Computed values

## single-layer α-In2Se3-structured Ga2S2Se with atomic planes S/Ga/Se/Ga/S from the bottom up, lowest form kept from a search in a 1×1 cell, on the polar form's lattice, space group Cm
r2SCAN+rVV10 results
remark: not checked against measurements; only roughly relaxed, and may have returned to the polar or another known form
energy relative to the polar form: 48.00 meV per 5-atom cell
magnitude of the electrostatic potential step across it: 0.78 V
thickness between its outer atomic planes: 6.10 Å

## single quintuple layer of AlInS3 in the α-In2Se3 type with S-Al-S-In-S atomic sheets from the bottom, the polar form is the one with its fourfold metal below, in a form with the polarity reversed, on its own relaxed lattice
LDA results
remark: not checked against measurements
energy relative to the polar form: 78.88 meV per 5-atom cell

## single quintuple layer of AlGaTe3 in the α-In2Se3 type with Te-Al-Te-Ga-Te atomic sheets from the bottom, the polar form is the one with its fourfold metal below, in a form with sixfold metals and the middle anion off-centre, on its own relaxed lattice
PBEsol results
remark: not checked against measurements; rough, as the gap is nearly or fully closed; the gap closes away from the polar form, so it's sensitive to the k-mesh; the polar form is unstable
energy relative to the polar form: -148.36 meV per 5-atom cell

## AlGaSeTe2 monolayer (α-In2Se3 type, Te-Al-Se-Ga-Te bottom to top), the polar form is the one with its fourfold metal below, in the reversed form with its fourfold metal above, on the polar form's lattice
r2SCAN results
remark: not checked against measurements; the gap closes away from the polar form, so it's sensitive to the k-mesh; the polar form is unstable
energy relative to the polar form: -306.70 meV per 5-atom cell

## single quintuple layer of In2Se2Te in the α-In2Se3 type with Se-In-Se-In-Te atomic sheets from the bottom, the polar form is the one with its fourfold metal below, in the reversed form with its fourfold metal above, on the polar form's lattice
LDA results
remark: not checked against measurements; the gap closes away from the polar form, so it's sensitive to the k-mesh
energy relative to the polar form: 3.40 meV per 5-atom cell

## 1L α-In2Se3, in a form with sixfold metals and the middle anion off-centre, on its own relaxed lattice
r2SCAN results
remark: not checked against measurements
energy relative to the polar form: 29.11 meV per 5-atom cell

## single quintuple layer of In2S2Se in the α-In2Se3 type with S-In-S-In-Se atomic sheets from the bottom, the polar form is the one with its fourfold metal below, in a form with the polarity reversed, on its own relaxed lattice
r2SCAN results
remark: not checked against measurements
energy relative to the polar form: -0.99 meV per 5-atom cell

## an α-In2Se3-type monolayer of Ga2SSe2 (S-Ga-Se-Ga-Se from the bottom), the polar form is the one with its fourfold metal below, lowest form kept from a search in a 1×2 cell, on the polar form's lattice, space group Pm
r2SCAN+rVV10 results
remark: not checked against measurements; only roughly relaxed, and may have returned to the polar or another known form
energy relative to the polar form: 22.00 meV per 5-atom cell
magnitude of the electrostatic potential step across it: 1.25 V
thickness between its outer atomic planes: 7.05 Å

## single quintuple layer of Ga2Se2Te in the α-In2Se3 type with Se-Ga-Se-Ga-Te atomic sheets from the bottom, the polar form is the one with its fourfold metal below, in a form with sixfold metals and the middle anion centred (AbCaB), on its own relaxed lattice
r2SCAN results
remark: not checked against measurements; the gap closes away from the polar form, so it's sensitive to the k-mesh
energy relative to the polar form: 491.60 meV per 5-atom cell

## GaInSSe2 monolayer (α-In2Se3 type, Se-Ga-S-In-Se bottom to top), the polar form is the one with its fourfold metal below, in a form with the polarity reversed, on its own relaxed lattice
r2SCAN results
remark: not checked against measurements
energy relative to the polar form: 597.39 meV per 5-atom cell

## α-In2Se3-type In2O3 monolayer, in a form that is polar, but stacked as AbBaC, on its own relaxed lattice
r2SCAN results
remark: not checked against measurements
energy relative to the polar form: -3.55 meV per 5-atom cell

## single-layer α-In2Se3-structured In2SeTe2 with atomic planes Te/In/Se/In/Te from the bottom up, in a form with sixfold metals and the middle anion off-centre, on its own relaxed lattice
r2SCAN+rVV10 results
remark: not checked against measurements
energy relative to the polar form: 95.60 meV per 5-atom cell

## α-In2Se3-type In2S3 monolayer, at +2% biaxial strain, in a form with sixfold metals and the middle anion off-centre, on the polar form's lattice
LDA results
remark: not checked against measurements
energy relative to the polar form: 7.28 meV per 5-atom cell